compound & symmetry & theory & remark & result \\
\hline
Sc$_4$Pd$_2$AuGa & R-3m & PET-OMat-S (machine-learned potential) & - & second-order elastic constant C$_{44}$ 26.50 GPa; ν$_H$ 0.368; longitudinal sound speed in the polycrystalline material 4.308 km s⁻¹; speed of sound (shear waves, polycrystal) 1.966 km s⁻¹; θ$_D$ from the mean sound velocity 247.7 K \\
Rb$_5$CuSb$_2$ & R-3m & PET-OMat-S+D3(BJ) (machine-learned potential) & - & second-order elastic constant C$_{44}$ 3.45 GPa; ν$_H$ 0.308; longitudinal sound speed in the polycrystalline material 2.481 km s⁻¹; speed of sound (shear waves, polycrystal) 1.308 km s⁻¹; θ$_D$ from the mean sound velocity 128.7 K \\
Ta$_4$Ir$_5$Zn & P4/mmm & PET-OMat-S (machine-learned potential) & - & second-order elastic constant C$_{44}$ 102.0 GPa; ν$_H$ 0.340; longitudinal sound speed in the polycrystalline material 4.358 km s⁻¹; speed of sound (shear waves, polycrystal) 2.146 km s⁻¹; θ$_D$ from the mean sound velocity 286.0 K \\
Mg$_6$IrZn & I4/mmm & PET-OMat-S (machine-learned potential) & - & second-order elastic constant C$_{44}$ 52.19 GPa; ν$_H$ 0.298 \\
TiMo2AlC2 & P63/mmc & PBEsol & - & second-order elastic constant C$_{44}$ 163.0 GPa; ν$_H$ 0.249 \\
LiLaRhSi$_2$ & F222 & MACE-MPA-0 (machine-learned potential) & - & second-order elastic constant C$_{44}$ 56.89 GPa; ν$_H$ 0.292; longitudinal sound speed in the polycrystalline material 5.221 km s⁻¹; speed of sound (shear waves, polycrystal) 2.830 km s⁻¹; θ$_D$ from the mean sound velocity 358.6 K \\
LaYO$_2$ & R-3m & MACE-MPA-0 (machine-learned potential) & - & second-order elastic constant C$_{44}$ 40.02 GPa; ν$_H$ 0.307; longitudinal sound speed in the polycrystalline material 5.647 km s⁻¹; speed of sound (shear waves, polycrystal) 2.980 km s⁻¹; θ$_D$ from the mean sound velocity 358.3 K \\
Ca$_3$ZrPd$_4$ & P4/mmm & MACE-MPA-0 (machine-learned potential) & - & second-order elastic constant C$_{44}$ 28.43 GPa; ν$_H$ 0.312; longitudinal sound speed in the polycrystalline material 3.998 km s⁻¹; speed of sound (shear waves, polycrystal) 2.091 km s⁻¹; θ$_D$ from the mean sound velocity 250.9 K \\
Ir2Co3 & I4/mmm & r²SCAN & doubtful & second-order elastic constant C$_{44}$ 171.9 GPa; ν$_H$ 0.309; longitudinal sound speed in the polycrystalline material 5.256 km s⁻¹; speed of sound (shear waves, polycrystal) 2.762 km s⁻¹; θ$_D$ from the mean sound velocity 398.2 K \\
TlBO$_3$ & R-3c & MACE-MPA-0 (machine-learned potential) & - & second-order elastic constant C$_{44}$ 35.48 GPa; highest Γ-point phonon frequency of the simulation cell 1061 1/cm; ν$_H$ 0.332; longitudinal sound speed in the polycrystalline material 4.700 km s⁻¹; speed of sound (shear waves, polycrystal) 2.355 km s⁻¹; θ$_D$ from the mean sound velocity 342.9 K \\
Ni$_9$GeSb$_2$ & P4/mmm & PET-OMat-S (machine-learned potential) & - & second-order elastic constant C$_{44}$ 82.79 GPa; ν$_H$ 0.320 \\
CoNi2Ga6 & P-3m1 & MACE-MPA-0 (machine-learned potential) & - & second-order elastic constant C$_{44}$ 30.32 GPa; ν$_H$ 0.347; longitudinal sound speed in the polycrystalline material 4.443 km s⁻¹; speed of sound (shear waves, polycrystal) 2.150 km s⁻¹; θ$_D$ from the mean sound velocity 289.0 K \\